Calculated properties

TlPaF<sub>6</sub> in R-3 by HSE -> calculated band gap 4.7 eV
CaCuAs in P6<sub>3</sub>/mmc by r²SCAN -> calculated band gap 0.1 eV